a free pair of neutral arsenic and lead atoms (most stable electronic state found, E = 0 for the dissociated atoms) was studied in scalar-relativistic PBE0 (remark: not checked against measurements), where its interaction energy (0.35 Å apart) equals 9307.8 eV, its interaction energy (0.4 Å apart) equals 6430.9 eV, its interaction energy (0.45 Å apart) equals 4545.9 eV, its interaction energy (0.5 Å apart) equals 3241.4 eV, its interaction energy (0.6 Å apart) equals 1729.0 eV and its interaction energy (0.7 Å apart) equals 998.0 eV.
Within scalar-relativistic ωB97M-V, a free pair of neutral magnesium and molybdenum atoms (most stable electronic state found, E = 0 for the dissociated atoms) (remark: not checked against measurements) is found to have an interaction energy (0.2 Å apart) of 9411.7 eV, an interaction energy (0.25 Å apart) of 5796.6 eV, an interaction energy (0.3 Å apart) of 3775.1 eV, an interaction energy (0.35 Å apart) of 2592.8 eV, an interaction energy (0.4 Å apart) of 1861.8 eV and an interaction energy (0.45 Å apart) of 1371.0 eV.
Within scalar-relativistic MP2, a free pair of neutral vanadium and palladium atoms (most stable electronic state found, E = 0 for the dissociated atoms) (remark: not checked against measurements; far from CCSD(T), as second order isn't enough) is found to have an interaction energy (1.4 Å apart) of 12.12 eV and an interaction energy (1.5 Å apart) of 5.880 eV.
a free pair of neutral magnesium and aluminum atoms (most stable electronic state found, E = 0 for the dissociated atoms) was studied in scalar-relativistic LDA (remark: not checked against measurements), where its interaction energy (0.35 Å apart) equals 1033.9 eV, its interaction energy (0.4 Å apart) equals 747.5 eV, its interaction energy (0.45 Å apart) equals 563.6 eV, its interaction energy (0.5 Å apart) equals 442.4 eV, its interaction energy (0.6 Å apart) equals 278.4 eV and its interaction energy (0.7 Å apart) equals 163.5 eV.
a free pair of neutral beryllium and silicon atoms (most stable electronic state found, E = 0 for the dissociated atoms) was studied in scalar-relativistic Hartree-Fock (remark: not checked against measurements), where its interaction energy (0.6 Å apart) equals 113.6 eV, its interaction energy (0.7 Å apart) equals 71.07 eV, its interaction energy (0.8 Å apart) equals 47.32 eV, its interaction energy (0.9 Å apart) equals 33.17 eV, its interaction energy (1 Å apart) equals 24.03 eV and its interaction energy (1.1 Å apart) equals 17.43 eV.
a free pair of neutral gallium and molybdenum atoms (most stable electronic state found, E = 0 for the dissociated atoms) was studied in scalar-relativistic r2SCAN (remark: not checked against measurements), where its interaction energy (2.2 Å apart) equals -0.606 eV and its interaction energy (2.4 Å apart) equals -1.007 eV.
an isolated pair of neutral Si and Os atoms (lowest electronic state found, relative to the separate atoms) was studied in scalar-relativistic CCSD(T) (remark: not checked against measurements; lacks spin-orbit coupling, which matters here), where its interaction energy (0.9 Å apart) equals 187.8 eV, its interaction energy (1 Å apart) equals 116.5 eV, its interaction energy (1.1 Å apart) equals 72.42 eV, its interaction energy (1.2 Å apart) equals 44.99 eV, its interaction energy (1.3 Å apart) equals 27.99 eV and its interaction energy (1.4 Å apart) equals 16.34 eV.
a free pair of neutral rubidium and palladium atoms (most stable electronic state found, E = 0 for the dissociated atoms) was studied in scalar-relativistic r2SCAN (remark: not checked against measurements), where its interaction energy (2.2 Å apart) equals -0.980 eV and its interaction energy (2.4 Å apart) equals -1.383 eV.
a free pair of neutral beryllium and bismuth atoms (most stable electronic state found, E = 0 for the dissociated atoms) was studied in scalar-relativistic PBE0 (remark: not checked against measurements; lacks spin-orbit coupling, which matters here), where its interaction energy (0.8 Å apart) equals 129.2 eV, its interaction energy (0.9 Å apart) equals 82.49 eV, its interaction energy (1 Å apart) equals 54.02 eV, its interaction energy (1.1 Å apart) equals 36.14 eV, its interaction energy (1.2 Å apart) equals 24.50 eV and its interaction energy (1.3 Å apart) equals 16.70 eV.
a free pair of neutral selenium and barium atoms (most stable electronic state found, E = 0 for the dissociated atoms) was studied in scalar-relativistic MP2 (remark: not checked against measurements), where its interaction energy (1.3 Å apart) equals 74.18 eV, its interaction energy (1.4 Å apart) equals 50.37 eV, its interaction energy (1.5 Å apart) equals 33.80 eV, its interaction energy (1.6 Å apart) equals 22.69 eV, its interaction energy (1.8 Å apart) equals 8.974 eV and its interaction energy (2 Å apart) equals 1.926 eV.
an isolated pair of neutral Si and Cu atoms (lowest electronic state found, relative to the separate atoms) was studied in scalar-relativistic CCSD(T) (remark: not checked against measurements), where its interaction energy (1.8 Å apart) equals -1.033 eV and its interaction energy (2 Å apart) equals -2.016 eV.
an isolated pair of neutral Ne and Os atoms (lowest electronic state found, relative to the separate atoms) was studied in scalar-relativistic PBE0 (remark: not checked against measurements; lacks spin-orbit coupling, which matters here), where its interaction energy (2.6 Å apart) equals 0.225 eV, its interaction energy (2.8 Å apart) equals 0.126 eV and its interaction energy (3 Å apart) equals 0.067 eV.
Within scalar-relativistic LDA, a free pair of neutral silicon and indium atoms (most stable electronic state found, E = 0 for the dissociated atoms) (remark: not checked against measurements) is found to have an interaction energy (2 Å apart) of -0.881 eV and an interaction energy (2.2 Å apart) of -2.208 eV.
a free pair of neutral boron and nickel atoms (most stable electronic state found, E = 0 for the dissociated atoms) was studied in scalar-relativistic LDA (remark: not checked against measurements), where its interaction energy (0.1 Å apart) equals 9933.9 eV, its interaction energy (0.125 Å apart) equals 6917.7 eV, its interaction energy (0.15 Å apart) equals 5033.4 eV, its interaction energy (0.2 Å apart) equals 2872.1 eV, its interaction energy (0.25 Å apart) equals 1759.5 eV and its interaction energy (0.3 Å apart) equals 1145.5 eV.
Within scalar-relativistic LDA, an isolated pair of neutral Ne and Pt atoms (lowest electronic state found, relative to the separate atoms) (remark: not checked against measurements; lacks spin-orbit coupling, which matters here) is found to have an interaction energy (0.9 Å apart) of 135.4 eV, an interaction energy (1 Å apart) of 83.67 eV, an interaction energy (1.1 Å apart) of 51.17 eV, an interaction energy (1.2 Å apart) of 30.84 eV, an interaction energy (1.3 Å apart) of 18.32 eV and an interaction energy (1.4 Å apart) of 10.74 eV.
Within scalar-relativistic Hartree-Fock, an isolated pair of neutral K and Ir atoms (lowest electronic state found, relative to the separate atoms) (remark: not checked against measurements) is found to have an interaction energy (0.7 Å apart) of 649.0 eV, an interaction energy (0.8 Å apart) of 386.2 eV and an interaction energy (0.9 Å apart) of 234.2 eV.
Within scalar-relativistic r2SCAN, a free pair of neutral germanium and niobium atoms (most stable electronic state found, E = 0 for the dissociated atoms) (remark: not checked against measurements) is found to have an interaction energy (1.3 Å apart) of 40.00 eV, an interaction energy (1.4 Å apart) of 25.28 eV, an interaction energy (1.5 Å apart) of 15.66 eV, an interaction energy (1.6 Å apart) of 9.159 eV, an interaction energy (1.8 Å apart) of 1.706 eV and an interaction energy (2 Å apart) of -1.334 eV.
Within scalar-relativistic LDA, a free pair of neutral sodium and strontium atoms (most stable electronic state found, E = 0 for the dissociated atoms) (remark: not checked against measurements) is found to have an interaction energy (3 Å apart) of -0.021 eV, an interaction energy (3.25 Å apart) of -0.235 eV and an interaction energy (3.5 Å apart) of -0.331 eV.
an isolated pair of neutral Ti and Ir atoms (lowest electronic state found, relative to the separate atoms) was studied in scalar-relativistic MP2 (remark: not checked against measurements), where its interaction energy (0.4 Å apart) equals 4338.6 eV, its interaction energy (0.45 Å apart) equals 3038.3 eV, its interaction energy (0.5 Å apart) equals 2186.4 eV, its interaction energy (0.6 Å apart) equals 1202.1 eV, its interaction energy (0.7 Å apart) equals 675.4 eV and its interaction energy (0.8 Å apart) equals 382.6 eV.
Within scalar-relativistic MP2, a free pair of neutral chlorine and tin atoms (most stable electronic state found, E = 0 for the dissociated atoms) (remark: not checked against measurements) is found to have an interaction energy (1 Å apart) of 135.7 eV, an interaction energy (1.1 Å apart) of 90.89 eV, an interaction energy (1.2 Å apart) of 61.04 eV, an interaction energy (1.3 Å apart) of 40.35 eV, an interaction energy (1.4 Å apart) of 25.83 eV and an interaction energy (1.5 Å apart) of 15.69 eV.
Within scalar-relativistic CCSD(T), a free pair of neutral iron and arsenic atoms (most stable electronic state found, E = 0 for the dissociated atoms) (remark: not checked against measurements) is found to have an interaction energy (0.9 Å apart) of 167.7 eV, an interaction energy (1.1 Å apart) of 63.34 eV, an interaction energy (1.2 Å apart) of 39.46 eV, an interaction energy (1.3 Å apart) of 24.47 eV, an interaction energy (1.4 Å apart) of 14.73 eV and an interaction energy (1.5 Å apart) of 8.695 eV.
a free pair of neutral niobium and thallium atoms (most stable electronic state found, E = 0 for the dissociated atoms) was studied in scalar-relativistic r2SCAN (remark: not checked against measurements; lacks spin-orbit coupling, which matters here), where its interaction energy (1.8 Å apart) equals 10.85 eV, its interaction energy (2 Å apart) equals 3.963 eV, its interaction energy (2.2 Å apart) equals 0.512 eV, its interaction energy (2.4 Å apart) equals -1.048 eV and its interaction energy (2.6 Å apart) equals -1.651 eV.
Within scalar-relativistic r2SCAN, a free pair of neutral chromium and strontium atoms (most stable electronic state found, E = 0 for the dissociated atoms) (remark: not checked against measurements) is found to have an interaction energy (1.2 Å apart) of 49.13 eV, an interaction energy (1.3 Å apart) of 31.95 eV, an interaction energy (1.4 Å apart) of 20.90 eV, an interaction energy (1.5 Å apart) of 13.82 eV, an interaction energy (1.6 Å apart) of 9.346 eV and an interaction energy (1.8 Å apart) of 4.550 eV.
Within scalar-relativistic PBE0, a free pair of neutral argon and scandium atoms (most stable electronic state found, E = 0 for the dissociated atoms) (remark: not checked against measurements) is found to have an interaction energy (1.8 Å apart) of 4.967 eV, an interaction energy (2 Å apart) of 2.397 eV, an interaction energy (2.2 Å apart) of 1.213 eV, an interaction energy (2.4 Å apart) of 0.678 eV, an interaction energy (2.6 Å apart) of 0.424 eV and an interaction energy (2.8 Å apart) of 0.284 eV.